Zn$_{2}$SbNi$_{3}$O$_{8}$ [R-3m] / GGA-PBEsol (remark: not the ground state) / elastic stiffness constant C$_{13}$ 121.6 GPa / elastic stiffness constant C$_{33}$ 302.2 GPa / elastic stiffness constant C$_{44}$ 63.37 GPa / maximum local spin moment 1.288 Bohr magnetons / Poisson's ratio ν$_{H}$ in the Hill approximation 0.339 / longitudinal wave speed c$_{L}$ in a polycrystal 6.437 km s⁻¹
IrSr$_{2}$H$_{5}$ [I4mm] / r²SCAN / elastic stiffness constant C$_{13}$ 24.27 GPa / elastic stiffness constant C$_{33}$ 96.75 GPa / elastic stiffness constant C$_{44}$ 27.62 GPa / Poisson's ratio ν$_{H}$ in the Hill approximation 0.232 / longitudinal wave speed c$_{L}$ in a polycrystal 3.973 km s⁻¹ / isotropic aggregate V$_{S}$ 2.346 km s⁻¹
ScCsSSe [R3m] / r²SCAN / elastic stiffness constant C$_{13}$ 25.02 GPa / elastic stiffness constant C$_{33}$ 99.67 GPa / elastic stiffness constant C$_{44}$ 27.62 GPa / Poisson's ratio ν$_{H}$ in the Hill approximation 0.245 / longitudinal wave speed c$_{L}$ in a polycrystal 4.410 km s⁻¹ / isotropic aggregate V$_{S}$ 2.563 km s⁻¹
CdSe [R3m] / GGA-PBEsol / elastic stiffness constant C$_{13}$ 37.59 GPa / elastic stiffness constant C$_{33}$ 82.86 GPa / elastic stiffness constant C$_{44}$ 12.87 GPa / Poisson's ratio ν$_{H}$ in the Hill approximation 0.369 / longitudinal wave speed c$_{L}$ in a polycrystal 3.586 km s⁻¹ / isotropic aggregate V$_{S}$ 1.636 km s⁻¹; vs experiment: CdSe (P63mc): Poisson's ratio 0.37, longitudinal speed of sound 3.86 km/s (single crystal, 300 K, piezoelectrically active mode), transverse speed of sound 1.59 km/s
Pt$_{3}$Zr [I4/mmm] / r²SCAN / elastic stiffness constant C$_{13}$ 187.0 GPa / elastic stiffness constant C$_{33}$ 339.3 GPa / elastic stiffness constant C$_{44}$ 116.8 GPa / Poisson's ratio ν$_{H}$ in the Hill approximation 0.314 / longitudinal wave speed c$_{L}$ in a polycrystal 4.644 km s⁻¹ / isotropic aggregate V$_{S}$ 2.417 km s⁻¹
CaMgPH [R-3m] / GGA-PBEsol / elastic stiffness constant C$_{13}$ 27.52 GPa / elastic stiffness constant C$_{33}$ 79.11 GPa / elastic stiffness constant C$_{44}$ 43.80 GPa / Poisson's ratio ν$_{H}$ in the Hill approximation 0.205 / longitudinal wave speed c$_{L}$ in a polycrystal 6.905 km s⁻¹ / isotropic aggregate V$_{S}$ 4.205 km s⁻¹
KIrO2 [P-3m1] / GAM / elastic stiffness constant C$_{13}$ 30.28 GPa / elastic stiffness constant C$_{33}$ 211.9 GPa / elastic stiffness constant C$_{44}$ 20.10 GPa / Poisson's ratio ν$_{H}$ in the Hill approximation 0.299 / longitudinal wave speed c$_{L}$ in a polycrystal 4.607 km s⁻¹ / isotropic aggregate V$_{S}$ 2.465 km s⁻¹
WGe [P4/nmm] / r²SCAN / elastic stiffness constant C$_{13}$ 142.1 GPa / elastic stiffness constant C$_{33}$ 333.4 GPa / elastic stiffness constant C$_{44}$ 182.9 GPa / Poisson's ratio ν$_{H}$ in the Hill approximation 0.221 / longitudinal wave speed c$_{L}$ in a polycrystal 5.425 km s⁻¹ / isotropic aggregate V$_{S}$ 3.245 km s⁻¹
InNi$_{3}$ [I4/mmm] / r²SCAN / elastic stiffness constant C$_{13}$ 164.8 GPa / elastic stiffness constant C$_{33}$ 198.6 GPa / elastic stiffness constant C$_{44}$ 92.35 GPa / Poisson's ratio ν$_{H}$ in the Hill approximation 0.360 / longitudinal wave speed c$_{L}$ in a polycrystal 5.089 km s⁻¹ / isotropic aggregate V$_{S}$ 2.381 km s⁻¹
PdRuHf$_{2}$P$_{2}$ [P-4m2] / r²SCAN / elastic stiffness constant C$_{13}$ 143.7 GPa / elastic stiffness constant C$_{33}$ 206.8 GPa / elastic stiffness constant C$_{44}$ 70.60 GPa / Poisson's ratio ν$_{H}$ in the Hill approximation 0.356 / longitudinal wave speed c$_{L}$ in a polycrystal 4.931 km s⁻¹ / isotropic aggregate V$_{S}$ 2.333 km s⁻¹
K$_{2}$Mg$_{2}$SbBi [P4mm] / GGA-PBEsol / elastic stiffness constant C$_{13}$ 13.44 GPa / elastic stiffness constant C$_{33}$ 35.79 GPa / elastic stiffness constant C$_{44}$ 10.73 GPa / Poisson's ratio ν$_{H}$ in the Hill approximation 0.242 / longitudinal wave speed c$_{L}$ in a polycrystal 3.282 km s⁻¹ / isotropic aggregate V$_{S}$ 1.913 km s⁻¹
Ga$_{2}$Ni$_{4}$FeMn [P4/mmm] / DFT-LDA / elastic stiffness constant C$_{13}$ 190.6 GPa / elastic stiffness constant C$_{33}$ 265.9 GPa / elastic stiffness constant C$_{44}$ 117.1 GPa / maximum local spin moment 2.992 Bohr magnetons / magnetocrystalline anisotropy energy E$_{MCA}$ (positive favors an easy axis) -0.065 meV atom⁻¹ / K$_{u}$ -0.952 MJ/m³